According to r2SCAN+rVV10, pyridine adsorbed on amorphous Ta2O5 with 4.7 OH/nm² (cell footprint 1.27 nm²) (remark: one patch of a glass that a learned potential made; the slab has a lower form) has a shortest distance from the molecule's N to the surface's Ta of 2.38 angstrom and a net Bader charge of the adsorbed molecule of 0.11 e.